Computed values

Compound	Case	Functional	Remark	Isotropic ¹⁷O hyperfine coupling [MHz]	Principal ¹⁷O hyperfine value (smallest in size) [MHz]	Principal ¹⁷O hyperfine value (middle in size) [MHz]	Principal ¹⁷O hyperfine value (largest in size) [MHz]
amorphous 5:1:3 indium-gallium-zinc oxide	O atom (neighbours Ga at 1.86 Å (which has 4 O), In at 2.09 Å (4 O), In at 2.37 Å (6 O), In at 2.43 Å (6 O); 3.34 Å from the defect) at an O vacancy (charge +1; the missing O was bonded to 4 In; nearest metals In at 2.0 Å, In at 2.4 Å, In at 2.6 Å, In at 2.6 Å and Zn at 3.3 Å)	r²SCAN	not checked against measurements; a learned potential made the glass; it may ionize in a larger cell	-58.3	-47.0	-47.2	-80.8
low-density a-InGaZnO4 (ρ = 4.75 g/cm³)	O atom (neighbours Zn at 1.97 Å (which has 4 O), In at 2.06 Å (4 O), In at 2.10 Å (5 O); 2.63 Å from the defect) at an O vacancy (charge +1; the missing O was bonded to 3 In; nearest metals In at 2.1 Å, In at 2.3 Å, In at 2.5 Å, Ga at 3.2 Å and Zn at 3.6 Å)	HSE06 on r²SCAN geometries	not checked against measurements; a learned potential made the glass; it may ionize in a larger cell; this form is never the stable one in HSE06	-126	-116	-118	-142
amorphous Ga2O3	O atom (neighbours Ga at 1.84 Å (which has 4 O), Ga at 1.95 Å (4 O), Ga at 2.06 Å (5 O); 3.09 Å from the defect) at an O vacancy holding one H (charge 0; as H on metal; the missing O was bonded to 3 Ga; nearest metals Ga at 1.6 Å, Ga at 2.0 Å, Ga at 2.1 Å, Ga at 3.3 Å and Ga at 3.4 Å)	HSE06 on r²SCAN geometries	not checked against measurements; a learned potential made the glass; this form is never the stable one in HSE06	-53.1	-45.0	-45.4	-69.0
amorphous In-Ga-Zn oxide (In:Ga:Zn = 3:1:1)	O atom (neighbours Ga at 1.87 Å (which has 3 O), In at 2.07 Å (4 O), In at 2.17 Å (5 O); 2.15 Å from the defect) at an O vacancy (charge +1; the missing O was bonded to 2 In and 1 Ga; nearest metals Ga at 1.9 Å, In at 2.2 Å, In at 2.6 Å, In at 3.5 Å and In at 3.7 Å)	HSE06 on r²SCAN geometries	not checked against measurements; a learned potential made the glass; it may ionize in a larger cell; this form is never the stable one in HSE06	-125	-119	-119	-137
a-InZnO (In:Zn = 1:5)	O atom (neighbours Zn at 2.00 Å (which has 4 O), Zn at 2.01 Å (4 O), In at 2.14 Å (5 O), In at 2.21 Å (4 O); 2.61 Å from the defect) at an O vacancy (charge +1; the missing O was bonded to 2 In and 2 Zn; nearest metals In at 2.0 Å, Zn at 2.1 Å, In at 2.5 Å, Zn at 2.6 Å and Zn at 3.4 Å)	HSE06 on r²SCAN geometries	not checked against measurements; a learned potential made the glass; it may ionize in a larger cell; this form is never the stable one in HSE06	-73.3	-61.9	-62.0	-95.9
a-GaZnO (Ga:Zn = 5:1)	O atom (neighbours Ga at 1.82 Å (which has 4 O), Ga at 1.87 Å (4 O), Ga at 2.00 Å (4 O); 2.22 Å from the defect) at an O vacancy (charge +1; the missing O was bonded to 2 Ga and 1 Zn; nearest metals Ga at 1.8 Å, Ga at 2.1 Å, Zn at 2.4 Å, Ga at 2.8 Å and Ga at 3.2 Å)	LAK on r²SCAN geometries	not checked against measurements; a learned potential made the glass; this form is never the stable one in HSE06	-105	-93.0	-93.0	-127
amorphous 4:2:3 indium-gallium-zinc oxide	O atom (neighbours In at 2.10 Å (which has 5 O), In at 2.11 Å (5 O), In at 2.17 Å (6 O); H at 2.09 Å; 2.09 Å from the defect) at interstitial H (charge 0; as H on metal; nearest metals Zn at 1.8 Å, Ga at 2.6 Å, Zn at 2.8 Å, In at 2.8 Å and In at 3.1 Å)	r²SCAN	a learned potential made the glass; the structure isn't a minimum in HSE06; this form is never the stable one in HSE06	-47.2	-30.9	-31.1	-79.7
amorphous In-Ga oxide (In:Ga = 1:5)	O atom (neighbours Ga at 1.80 Å (which has 3 O), Ga at 1.91 Å (5 O), In at 2.28 Å (6 O); 2.0 Å from the defect) at an O vacancy (charge +1; the missing O was bonded to 3 Ga; nearest metals Ga at 1.7 Å, Ga at 1.9 Å, Ga at 2.2 Å, Ga at 3.4 Å and Ga at 3.5 Å)	HSE06 on r²SCAN geometries	not checked against measurements; a learned potential made the glass; this form is never the stable one in HSE06	-37.0	-23.5	-24.3	-63.2
amorphous In2O3	O atom (neighbours In at 2.14 Å (which has 5 O), In at 2.14 Å (5 O), In at 2.22 Å (5 O); 2.38 Å from the defect) at an O vacancy (charge +1; the missing O was bonded to 4 In; nearest metals In at 1.9 Å, In at 2.2 Å, In at 2.2 Å, In at 2.7 Å and In at 4.0 Å)	r²SCAN	not checked against measurements; a learned potential made the glass; it may ionize in a larger cell; this form is never the stable one in HSE06	-27.8	-19.7	-20.0	-43.6
amorphous 2:1:1 indium-gallium-zinc oxide	O atom (neighbours Ga at 1.91 Å (which has 5 O), Zn at 1.97 Å (4 O), In at 2.17 Å (6 O), Zn at 2.34 Å (5 O); 2.36 Å from the defect) at interstitial H (charge 0; as H on metal; nearest metals Ga at 1.9 Å, Zn at 2.6 Å, Ga at 2.7 Å, Ga at 2.8 Å and In at 2.9 Å)	LAK on r²SCAN geometries	a learned potential made the glass; this form is never the stable one in HSE06	-28.3	0.3	0.6	-85.6
amorphous 2:1:2 indium-gallium-zinc oxide	O atom (neighbours Ga at 1.95 Å (which has 5 O), Zn at 2.08 Å (4 O), In at 2.15 Å (4 O), In at 2.46 Å (6 O); 2.68 Å from the defect) at an O vacancy (charge +1; the missing O was bonded to 1 In, 1 Ga and 1 Zn; nearest metals Ga at 1.7 Å, Zn at 2.0 Å, In at 2.1 Å, In at 3.3 Å and Zn at 3.4 Å)	LAK on r²SCAN geometries	not checked against measurements; a learned potential made the glass; the structure isn't a minimum in HSE06; this form is never the stable one in HSE06	-56.0	-40.8	-41.3	-85.9
amorphous 1:3:2 indium-gallium-zinc oxide	O atom (neighbours Ga at 1.87 Å (which has 4 O), Zn at 1.97 Å (4 O), In at 2.08 Å (4 O), Zn at 2.37 Å (5 O); 5.29 Å from the defect) at an O vacancy holding one H (charge 0; as H on metal; the missing O was bonded to 2 Ga and 1 Zn; nearest metals Ga at 1.9 Å, Zn at 1.9 Å, Ga at 2.5 Å, Ga at 3.2 Å and In at 3.4 Å)	LAK on r²SCAN geometries	not checked against measurements; a learned potential made the glass; this form is never the stable one in HSE06	-69.7	-56.5	-56.8	-95.7
a-GaZnO (Ga:Zn = 1:1)	O atom (neighbours Ga at 1.81 Å (which has 3 O), Zn at 1.88 Å (4 O), Zn at 1.93 Å (5 O); 2.7 Å from the defect) at an O vacancy holding one H (charge 0; as H on metal; the missing O was bonded to 2 Ga and 1 Zn; nearest metals Zn at 1.8 Å, Ga at 1.9 Å, Zn at 2.5 Å, Ga at 2.8 Å and Ga at 3.3 Å)	r²SCAN	not checked against measurements; a learned potential made the glass; this form is never the stable one in HSE06	-48.2	-37.2	-37.4	-70.0
amorphous Ga-Zn oxide (Ga:Zn = 1:5)	O atom (neighbours Ga at 1.83 Å (which has 4 O), Zn at 1.91 Å (2 O), Zn at 1.95 Å (4 O); 3.79 Å from the defect) at an O vacancy holding one H (charge 0; as H on metal; the missing O was bonded to 4 Zn; nearest metals Zn at 1.7 Å, Zn at 2.1 Å, Zn at 2.2 Å, Zn at 2.7 Å and Ga at 3.2 Å)	LAK on r²SCAN geometries	not checked against measurements; a learned potential made the glass; it may ionize in a larger cell; this form is never the stable one in HSE06	-70.6	-64.8	-65.0	-82.0
a-InZnO (In:Zn = 2:1)	O atom (neighbours In at 2.16 Å (which has 4 O), In at 2.23 Å (6 O), In at 2.32 Å (6 O), In at 2.34 Å (6 O); 4.51 Å from the defect) at an O vacancy holding one H (charge 0; as H on metal; the missing O was bonded to 4 In; nearest metals In at 2.0 Å, In at 2.2 Å, In at 2.2 Å, In at 2.7 Å and Zn at 3.6 Å)	r²SCAN	not checked against measurements; a learned potential made the glass; it may ionize in a larger cell; this form is never the stable one in HSE06	-57.5	-44.5	-44.8	-83.3
amorphous 1:4:1 indium-gallium-zinc oxide	O atom (neighbours Ga at 1.87 Å (which has 4 O), Zn at 1.92 Å (3 O), Ga at 2.08 Å (5 O), Zn at 2.36 Å (4 O); 3.15 Å from the defect) at an O vacancy holding one H (charge 0; as H on metal; the missing O was bonded to 2 Ga and 1 Zn; nearest metals Ga at 1.7 Å, Ga at 2.0 Å, Zn at 2.2 Å, Ga at 3.3 Å and Ga at 3.3 Å)	HSE06 on r²SCAN geometries	not checked against measurements; a learned potential made the glass; it may ionize in a larger cell; this form is never the stable one in HSE06	-76.0	-67.3	-67.7	-93.1
amorphous 1:1:4 indium-gallium-zinc oxide	O atom (neighbours Ga at 1.85 Å (which has 4 O), Ga at 1.85 Å (3 O), Zn at 1.98 Å (5 O); 3.0 Å from the defect) at an O vacancy (charge +1; the missing O was bonded to 1 Ga and 2 Zn; nearest metals Ga at 1.8 Å, Zn at 2.0 Å, Zn at 2.3 Å, Zn at 3.1 Å and Zn at 3.1 Å)	r²SCAN	not checked against measurements; a learned potential made the glass; this form is never the stable one in HSE06	-46.6	-37.4	-37.6	-64.9
amorphous 5:1:6 indium-gallium-zinc oxide	O atom (neighbours Zn at 2.00 Å (which has 5 O), Zn at 2.00 Å (4 O), Zn at 2.07 Å (4 O), In at 2.12 Å (3 O); 4.07 Å from the defect) at an O vacancy holding one H (charge 0; as H on metal; the missing O was bonded to 2 In and 2 Zn; nearest metals Zn at 1.9 Å, Zn at 2.1 Å, In at 2.1 Å, In at 2.3 Å and In at 3.7 Å)	HSE06 on r²SCAN geometries	not checked against measurements; a learned potential made the glass; this form is never the stable one in HSE06	-17.8	-4.6	-4.6	-44.3
amorphous 1:2:1 indium-gallium-zinc oxide	O atom (neighbours Ga at 1.81 Å (which has 4 O), Zn at 1.90 Å (3 O), In at 2.04 Å (5 O); 3.02 Å from the defect) at an O vacancy (charge +1; the missing O was bonded to 1 Ga and 3 Zn; nearest metals Zn at 1.8 Å, Zn at 1.8 Å, Zn at 2.1 Å, Ga at 2.7 Å and In at 3.5 Å)	HSE06 on r²SCAN geometries	not checked against measurements; a learned potential made the glass; it may ionize in a larger cell; this form is never the stable one in HSE06	-68.8	-63.0	-63.3	-80.3
a-InZnO (In:Zn = 1:1)	O atom (neighbours In at 2.13 Å (which has 5 O), In at 2.14 Å (6 O), In at 2.18 Å (4 O), Zn at 2.23 Å (4 O); 2.82 Å from the defect) at an O vacancy (charge +1; the missing O was bonded to 3 In and 1 Zn; nearest metals In at 2.1 Å, In at 2.5 Å, Zn at 2.6 Å, In at 2.9 Å and Zn at 3.4 Å)	LAK on r²SCAN geometries	not checked against measurements; a learned potential made the glass; it may ionize in a larger cell; this form is never the stable one in HSE06	-68.2	-57.6	-57.9	-89.1
a-InGaO (In:Ga = 3:1)	O atom (neighbours In at 2.06 Å (which has 6 O), In at 2.07 Å (6 O), In at 2.14 Å (4 O); 3.14 Å from the defect) at an O vacancy holding one H (charge 0; as H on metal; the missing O was bonded to 2 In and 1 Ga; nearest metals In at 2.0 Å, In at 2.1 Å, In at 3.4 Å, In at 3.5 Å and In at 3.7 Å)	HSE06 on r²SCAN geometries	not checked against measurements; a learned potential made the glass; this form is never the stable one in HSE06	-59.5	-44.3	-44.3	-89.9
amorphous In-Ga oxide (In:Ga = 1:2)	O atom (neighbours Ga at 1.82 Å (which has 3 O), Ga at 1.92 Å (4 O), In at 2.11 Å (6 O); 3.21 Å from the defect) at an O vacancy (charge +1; the missing O was bonded to 3 Ga; nearest metals Ga at 2.0 Å, Ga at 2.1 Å, Ga at 2.4 Å, Ga at 2.8 Å and Ga at 3.3 Å)	r²SCAN	not checked against measurements; a learned potential made the glass; this form is never the stable one in HSE06	-28.9	-20.3	-20.5	-45.9
a-InGaO (In:Ga = 2:1)	O atom (neighbours In at 2.09 Å (which has 3 O), In at 2.12 Å (6 O), In at 2.14 Å (5 O); 2.69 Å from the defect) at an O vacancy (charge +1; the missing O was bonded to 3 In; nearest metals In at 1.9 Å, In at 2.1 Å, In at 2.3 Å, In at 3.4 Å and In at 3.4 Å)	LAK on r²SCAN geometries	not checked against measurements; a learned potential made the glass; this form is never the stable one in HSE06	-56.0	-46.9	-47.3	-73.9
amorphous 1:3:6 indium-gallium-zinc oxide	O atom (neighbours Zn at 1.91 Å (which has 4 O), Zn at 1.97 Å (4 O), Ga at 2.00 Å (5 O), Zn at 2.35 Å (5 O); 2.4 Å from the defect) at interstitial H (charge 0; as H on metal; nearest metals Ga at 1.8 Å, Ga at 2.5 Å, Zn at 2.7 Å, Zn at 3.1 Å and Zn at 3.3 Å)	LAK on r²SCAN geometries	a learned potential made the glass; this form is never the stable one in HSE06	-23.0	1.6	1.9	-72.6